antipolar orthorhombic (Pbca) Hf0.5Zr0.5O2 with Ba on 9.38% of the cation sites and compensating vacancies on 4.69% of the O sites, stress-free, one quasi-random Zr15Hf14Ba3O61 cell by HSE06 on r²SCAN+rVV10 geometries (remark: not checked against measurements) => calculated band-gap energy (counting any defect levels) 5.21 eV
monoclinic HfO$_2$ (P2$_1$/c, No. 14), Rh atom occupying a Hf lattice site, net spin 0 μB at charge -3 and 1 μB at charge -4, in a metastable form at charge -3 by r2SCAN meta-GGA (remark: a lower electronic state was found; one charge is never the lowest (negative U); such barriers missed their lab check, and real ones can be far lower) => electron capture barrier E$_b$ (classical, CCD, initial charge state q = -3) 0.08 eV, electron capture barrier from Marcus theory (initial charge state -3) 0.07 eV